Computed values

Ba₃MgNb₃₂O₅₆ (No. 1) by DFT-r2SCAN -> density 6.21 g/cm³, cohesive energy 6.80 eV/atom